RbBi4Se7 in C2/m, (001) surface by r2SCAN+rVV10 => surface energy 0.38 J/m2
Ba-Rh-Cd compound BaRhCd in No. 62, (013) slab by r2SCAN => surface energy 0.65 J/m2
niobium nickel selenide (Nb₂Ni₃Se₈) in No. 55, (010) slab, NM calculation by r2SCAN => surface energy 0.26 J/m2
nickel silicide (Ni₈Si) in No. 139, (411) slab by r2SCAN => surface energy 2.34 J/m2
Mg₂CdTeSe₂ in No. 36, (010) slab by r2SCAN+rVV10 => surface energy 0.50 J/m2
Sc-Zr-Ga compound ScZr₂Ga₂ in No. 127, (310) slab by r2SCAN => surface energy 1.70 J/m2
BaSn3S4 in P21/c, (110) surface by r2SCAN+rVV10 => surface energy 0.36 J/m2
Nb-In compound Nb₁₃In₃ in No. 202, (100) slab by r2SCAN => surface energy 2.20 J/m2
Ag₂HgGeSeS₃ in No. 8, (010) slab by r2SCAN => surface energy 0.34 J/m2
CaGa2As2 in P2/m, (110) surface by r2SCAN => surface energy 0.69 J/m2
cesium holmium telluride (CsHoTe₂) in No. 194, (101̄1) slab by r2SCAN+rVV10 => surface energy 0.50 J/m2
calcium nickel silicide (CaNi₅Si₂) in No. 139, (001) slab, NM calculation by r2SCAN => surface energy 1.19 J/m2
Ba-Ir compound Ba₃Ir in No. 62, (010) slab by r2SCAN => surface energy 0.24 J/m2
ordered Mg₀.₄Cd₀.₆Se in No. 119, (001) slab by r2SCAN => surface energy 0.50 J/m2
lithium samarium gallium oxide (LiSm₂GaO) in No. 123, (211) slab by r2SCAN+rVV10 => surface energy 1.41 J/m2
K₂TiTeS₂ in No. 63, (001) slab by r2SCAN+rVV10 => surface energy 0.35 J/m2